DFT results

When CaOTeZn [No. 186] (at the lattice parameters of SrZnOTe) is calculated with GGA-PBEsol, the VRH shear modulus G is 16.62 GPa, the Young's modulus (Voigt–Reuss–Hill average) is 42.25 GPa, the c11 is 74.41 GPa, the c12 is 29.09 GPa and the c13 is 9.20 GPa.

We ran PET-MAD-S 1.6 (machine-learned potential) on GaSc2N3 [Cmcm] (Cmcm order with 44% unlike pairs) and found that its V/N is 12.6 Å^3/atom.

We ran PBEsol+SOC on CeLuK2F8 [P4/mmm] and found that its net spin moment is 0.08 μB/atom.

When Ag2CuO4Ru [No. 10] is calculated with MACE-MPA-0 (machine-learned potential), the min. optical phonon freq. at Γ (imag. as negative) is 74.67 1/cm.

We ran GGA-PBEsol on OTi2Zr2 [No. 123] (under biaxial strain of +1.6% in the (110) plane) and found that its V/N is 16.5 Å^3/atom.

We ran GGA-PBEsol on AlBaLaO4 [No. 107] and found that its V/N is 13.3 Å^3/atom.

We ran MACE-MPA-0 (machine-learned potential) on Cd2In3MgSc6 [No. 12] and found that its VRH shear modulus G is 28.39 GPa, its Young's modulus (Voigt–Reuss–Hill average) is 73.69 GPa, its Voigt-Reuss-Hill Poisson ratio ν_VRH is 0.298, its longitudinal sound speed in the polycrystalline material is 4.317 km/s, its isotropic aggregate V_S is 2.316 km/s and its Debye temperature from elastic wave velocities is 272.4 K.

We ran GGA-PBEsol on Ni7Re [No. 225] and found that its bulk modulus B_0 is 254 GPa.

When As2HfMn2 [No. 139] (under biaxial strain of +1% in the (110) plane) is calculated with r2SCAN+SOC, the density of states N(E) averaged over approximately E_F ± 0.2 eV is 0.772 states/eV per atom, the strain energy is 2.130 meV atom⁻¹ and the ⟨σ_∥⟩ (tension positive) is 2.156 GPa.

When ClHOSr [No. 186] is calculated with optB88-vdW, the formation energy from the elements is -2.46 eV atom⁻¹.

We ran PET-MAD-S 1.6 (machine-learned potential) on In2Pt2Zn [No. 164] (at 8 GPa) and found that its V/N is 17.5 Å^3/atom.

When Cl6GaInMn [No. 149] (alternating spin-up and spin-down (0001) planes) is calculated with vdW-DF-C09, the net spin moment is 0.00 μB/atom.

When HfWCSi [R3m] is calculated with MACE-MPA-0 (machine-learned potential), the V/N is 14.0 Å^3/atom.

We ran EAM (force field) on Co5Zr [No. 216] and found that its min. optical phonon freq. at Γ (imag. as negative) is 50.37 1/cm.

We ran GGA-PBEsol on CrAu3 [Pm-3m] and found that its c12 is 148.2 GPa, its c44 is 38.68 GPa, its largest atomic spin magnetic moment is 3.684 μ_B, its magnetocrystalline anisotropy energy (positive for an easy axis) is 0.000 meV atom⁻¹, its E_MCA/V (easy axis positive) is 0.000 MJ/m³ and its element-resolved orbital moment for the most magnetic element is -0.032 μ_B.

We ran GGA-PBEsol on Sc4In3Te [Cmmm] and found that its density of states N(E) averaged over approximately E_F ± 0.2 eV is 0.703 states/eV per atom.

When Sn3Si6C [Imm2] is calculated with mBEEF (remark: doubtful: it includes the strain energy of another functional's geometry), the formation energy from the elements is 0.40 eV atom⁻¹.

We ran MACE-MPA-0 (machine-learned potential) on wurtzstannite Cu2GeHgS4 (under biaxial strain of +0.75% in the (010) plane) and found that its strain energy is 0.732 meV atom⁻¹ and its ⟨σ_∥⟩ (tension positive) is 0.758 GPa.

When F3GaTa [No. 221] is calculated with SevenNet-l3i5 (machine-learned potential), the V/N is 16.0 Å^3/atom.

When Mo4ScW [No. 12] (+2% strain along the [001] axis, no transverse cell relaxation) is calculated with PET-MAD-S 1.6 (machine-learned potential), the strain energy is 5.961 meV atom⁻¹ and the uniaxial stress (tension positive) is 5.785 GPa.

We ran GGA-PBEsol on In7Sn5 [No. 25] (remark: doubtful) and found that its density of states N(E) averaged over approximately E_F ± 0.4 eV is 0.457 states/eV per atom.

When Ge2HfNiPd2 [No. 115] is calculated with MACE-MPA-0 (machine-learned potential), the formation energy from the elements is -0.42 eV atom⁻¹.

When C5H7N11O6 [No. 2] is calculated with vdW-DF-cx (remark: doubtful), the harmonic mean of the directional hole effective masses is 5.334 mₑ.

When AlCo2Sn2 [No. 164] is calculated with r²SCAN, the V/N is 15.8 Å^3/atom.